Computed values

BN [F-43m], Cr$_\text{B}$, charge -1, spin 2, about Cs symmetry, nucleus: N with 3 B at 1.49 to 1.51 Å and 1 Cr at 1.86 Å, 1.86 Å from the atom with the most spin, mean of 2 alike by hybrid DFT (HSE06) → p-orbital spin population in the atom's PAW sphere 0.008 electrons
monoclinic HfO$_{2}$ [P2$_{1}$/c], Y$_\text{Hf}$-La$_\text{Hf}$ associate, charge -1, spin 1/2, about C1 symmetry, nucleus: O with 1 Hf at 2.06 Å, 1 O at 2.13 Å, 1 Y at 2.17 Å and 1 La at 2.30 Å, with the most spin by hybrid DFT (HSE06) (remark: this charge is never the stable one) → p-orbital spin population in the atom's PAW sphere 0.473 electrons
ordered Hf$_{0.5}$Zr$_{0.5}$O$_{2}$ [Pc], H$_\text{i}$-W$_\text{Hf}$ associate, polar orthorhombic phase, Hf and Zr in alternate (001) planes, charge +1, spin 1, about C1 symmetry, nucleus: O with 1 H at 0.97 Å, 1 W at 2.13 Å, 1 Hf at 2.27 Å and 1 Zr at 2.36 Å, 2.13 Å from the atom with the most spin by hybrid DFT (HSE06) → p-orbital spin population in the atom's PAW sphere 0.001 electrons
α-Al2O3 [R-3c], Ca on Al's site next to a vacancy of Al, charge -3, spin 1/2, about C1 symmetry, nucleus: O with 3 Al at 1.79 to 1.91 Å, 2.2 Å from the atom with the most spin by hybrid DFT (HSE06) → p-orbital spin population in the atom's PAW sphere 0.205 electrons
m-ZrO$_{2}$, Sr$_\text{Zr}$-C$_\text{O}$ associate, charge +1, spin 1/2, on the O site with 3 Zr at a mean 2.09 Å, about C1 symmetry, nucleus: O with 1 C at 1.44 Å and 4 Zr at 2.24 to 2.71 Å, 1.44 Å from the atom with the most spin by hybrid DFT (HSE06) (remark: this charge is never the stable one) → p-orbital spin population in the atom's PAW sphere 0.028 electrons
hexagonal La$_{2}$O$_{3}$ [P-3m1], H$_\text{i}$-Sr$_\text{La}$ associate, charge -1, spin 1/2, about Cs symmetry, nucleus: O with 3 La at 2.32 to 2.41 Å, 1 Sr at 2.44 Å and 1 H at 2.47 Å, 2.47 Å from the atom with the most spin, mean of 2 alike by hybrid DFT (HSE06) (remark: this charge is never the stable one) → p-orbital spin population in the atom's PAW sphere 0.054 electrons
beta-Ga$_{2}$O$_{3}$, Li$_\text{Ga}$-In$_\text{Ga}$ associate, charge -1, spin 1/2, on the Ga site with 4 O at a mean 1.84 Å and the Ga site with 6 O at a mean 2.00 Å, about C1 symmetry, nucleus: O with 2 Ga at 1.78 to 1.84 Å and 1 Li at 1.83 Å, 2.77 Å from the atom with the most spin by hybrid DFT (HSE06) → p-orbital spin population in the atom's PAW sphere 0.041 electrons
MgO [Fm-3m], Na$_\text{Mg}$-Li$_\text{Mg}$ associate, charge -1, spin 1/2, about Cs symmetry, nucleus: O with 4 Mg at 2.00 to 2.05 Å, 1 Li at 2.11 Å and 1 Na at 2.20 Å, 3.27 Å from the atom with the most spin by hybrid DFT (HSE06) (remark: HSE06, which gave the structure, may spread the hole too far) → p-orbital spin population in the atom's PAW sphere 0.034 electrons
hexagonal GaN, H$_\text{i}$-Ca$_\text{Ga}$ associate, charge +1, spin 1/2, about C1 symmetry, nucleus: N with 3 Ga at 1.96 to 1.98 Å and 1 Ca at 2.28 Å, with the most spin by hybrid DFT (HSE06) → p-orbital spin population in the atom's PAW sphere 0.495 electrons
cubic Y$_{2}$O$_{3}$ [Ia-3], O$_\text{i}$-Hf$_\text{Y}$ associate, charge 0, spin 1/2, on the Y site with 6 O at a mean 2.28 Å, about C1 symmetry, nucleus: O with 1 O at 2.16 Å, 1 Hf at 2.18 Å and 3 Y at 2.27 to 2.49 Å, 2.16 Å from the atom with the most spin by hybrid DFT (HSE06) (remark: this charge is never the stable one) → p-orbital spin population in the atom's PAW sphere 0.298 electrons
β-Si$_{3}$N$_{4}$, Pd$_\text{Si}$, charge +1, spin 1/2, about Cs symmetry, nucleus: N with 3 Si at 1.73 to 1.74 Å, 4.51 Å from the atom with the most spin, mean of 2 alike by hybrid DFT (HSE06) → p-orbital spin population in the atom's PAW sphere 0.025 electrons
wurtzite ZnO [P6$_{3}$mc], Li$_\text{i}$-Ag$_\text{Zn}$ associate, charge +1, spin 1/2, about Cs symmetry, nucleus: O with 1 Li at 1.83 Å, 3 Zn at 1.98 to 2.03 Å and 1 Ag at 2.38 Å, 2.38 Å from the atom with the most spin, mean of 2 alike by hybrid DFT (HSE06) → p-orbital spin population in the atom's PAW sphere 0.070 electrons
wurtzite AlN, S$_\text{N}$, charge 0, spin 1/2, about Cs symmetry, nucleus: N with 4 Al at 1.85 to 1.90 Å, 3.29 Å from the atom with the most spin by hybrid DFT (HSE06) → p-orbital spin population in the atom's PAW sphere 0.025 electrons